transition-state theory on r²SCAN+rVV10 gives (cyclopentadienyl)tris(dimethylamido)hafnium adsorbed on β-Si3N4(0001) with a mixed termination of Si-H at 6.0 nm⁻² and NH at 6.0 nm⁻² (1.50 nm² supercell, gas pressure 10 Pa) (remark: not checked against measurements) a log₁₀ of the equilibrium fractional surface coverage of the undissociated molecule at 250 °C, reactions excluded of -8.2.
transition-state theory on HSE06-D3(BJ)//r²SCAN+rVV10 predicts that tricarbonyl(2,3-dimethylbutadiene)ruthenium adsorbed on hydroxylated hexagonal La2O3(0001), with 10.0 OH per nm² (1.20 nm² cell, gas at 10 Pa) (remark: not checked against measurements; the slab has a lower form; the surface has many forms, and lower ones may exist) has a log₁₀ of the equilibrium fractional surface coverage of the undissociated molecule at 250 °C, reactions excluded of -4.9.
transition-state theory on rev-vdW-DF2//r²SCAN+rVV10 predicts that H2O adsorbed on a full inhibitor layer of pyrrole (bound by pyrrole → C4H4N* + ½ H2; 4.7 per nm²) on clean W(110) (1.48 nm² supercell, gas pressure 10 Pa) (remark: r2SCAN+rVV10 missed its lab check on layers' densities and losses) has a log₁₀ of the equilibrium fractional surface coverage of the undissociated molecule at 250 °C, reactions excluded of -7.3.
transition-state theory on optB88-vdW//r²SCAN+rVV10 predicts that tetrakis(dimethylamido)hafnium adsorbed on a full inhibitor layer of HCOOH (bound by HCOOH + OH* → CHO2* + H2O; 6.7 per nm²), less one molecule per cell, on amorphous HfO2 with 6.7 OH per nm² (1.19 nm² cell, gas at 10 Pa) (remark: not checked against measurements; one patch of a glass that a learned potential made; with estimated vibrations) has a log₁₀ of the equilibrium fractional surface coverage of the undissociated molecule at 250 °C, reactions excluded of -7.2.
transition-state theory on optB88-vdW//r²SCAN+rVV10 predicts that MoCl5 adsorbed on a full inhibitor layer of phenylphosphonic acid (bound by PhPO3H2 → PC6H6O3* + ½ H2; 2.0 per nm²) on clean Mo(110) (1.54 nm² supercell, gas pressure 10 Pa) (remark: not checked against measurements; each molecule is taken to wait as the bound ion; the adsorbed precursor is ionized, so this holds only at about one per cell; with estimated vibrations) has a log₁₀ of the equilibrium fractional surface coverage of the undissociated molecule at 400 °C, reactions excluded of 0.0.
transition-state theory on HSE06-D3(BJ)//r²SCAN+rVV10 predicts that H2 adsorbed on a full inhibitor layer of (dimethylamino)dimethyl(octyl)silane (bound by SiMe2(nOct)(NMe2) + H* → SiC10H23* + C2H7N; 2.7 per nm²) on non-crystalline Al2O3 with 7.2 surface OH groups per square nanometer (1.11 nm² supercell, gas pressure 10 Pa) (remark: r2SCAN+rVV10 missed its lab check on layers' densities and losses; includes a surface proton's move; one patch of a glass that a learned potential made; the slab has a lower form) has a log₁₀ of the equilibrium fractional surface coverage of the undissociated molecule at 250 °C, reactions excluded of -8.2.
transition-state theory on r²SCAN+rVV10 gives (1,3-cyclohexadiene)(methylcyclopentadienyl)iridium adsorbed on clean Ru(0001) (1.01 nm² supercell, gas pressure 10 Pa) (remark: crowded by its periodic images; the adsorbed molecule has a nearly broken bond) a log₁₀ of the equilibrium fractional surface coverage of the undissociated molecule at 250 °C, reactions excluded of 0.0.
transition-state theory on ωB97M-V//r²SCAN+rVV10 gives tricarbonyl(trimethylenemethane)ruthenium adsorbed on a full inhibitor layer of (dimethylamino)dimethyl(octyl)silane (bound by SiMe2(nOct)(NMe2) + H* → SiC10H23* + C2H7N; 2.8 per nm²), less one molecule per cell, on non-crystalline SiO2 with 4.1 surface OH groups per square nanometer (1.45 nm² supercell, gas pressure 10 Pa) (remark: not checked against measurements; one patch of a glass that a learned potential made; the reference layer relaxed to a lower form; the slab has a lower form; with estimated vibrations) a log₁₀ of the equilibrium fractional surface coverage of the undissociated molecule at 250 °C, reactions excluded of -6.9.
transition-state theory on rev-vdW-DF2//r²SCAN+rVV10 predicts that HfCl4 adsorbed on a full inhibitor layer of (dimethylamino)trimethylsilane (bound by SiMe3(NMe2) + H* → SiC3H9* + C2H7N; 3.4 per nm²), less one molecule per cell, on Si(100)-(2×1), with one OH and one H on each dimer, and every OH on the same side of the row (1.18 nm² cell, gas at 10 Pa) (remark: not checked against measurements; with estimated vibrations) has a log₁₀ of the equilibrium fractional surface coverage of the undissociated molecule at 250 °C, reactions excluded of -6.3.
transition-state theory on optB88-vdW//r²SCAN+rVV10 predicts that bis(ethylcyclopentadienyl)ruthenium adsorbed on a full inhibitor layer of p-toluidine (bound by toluidine → C7H8N* + ½ H2; 4.0 per nm²) on bare Cu(111) (1.48 nm² cell, gas at 10 Pa) (remark: not checked against measurements; with estimated vibrations) has a log₁₀ of the equilibrium fractional surface coverage of the undissociated molecule at 250 °C, reactions excluded of -7.3.
transition-state theory on optB88-vdW//r²SCAN+rVV10 gives MoCl5 adsorbed on a full inhibitor layer of (dimethylamino)trimethylsilane (bound by SiMe3(NMe2) → SiC5H14N* + ½ H2; 1.9 per nm²), less one molecule per cell, on bare cubic TaN(100), distorted (1.54 nm² supercell, gas pressure 10 Pa) (remark: not checked against measurements; its electronic state is in doubt; the ideal slab's distortion is peculiar to this cell; with estimated vibrations) a log₁₀ of the equilibrium fractional surface coverage of the undissociated molecule at 400 °C, reactions excluded of 0.0.
transition-state theory on optB88-vdW//r²SCAN+rVV10 gives TiCl4 adsorbed on a full inhibitor layer of (dimethylamino)trimethylsilane (bound by SiMe3(NMe2) + H* → SiC3H9* + C2H7N; 3.4 per nm²) on non-crystalline TiO2 with 4.1 surface OH groups per square nanometer (1.46 nm² supercell, gas pressure 10 Pa) (remark: not checked against measurements; one patch of a glass that a learned potential made; with estimated vibrations) a log₁₀ of the equilibrium fractional surface coverage of the undissociated molecule at 250 °C, reactions excluded of -5.0.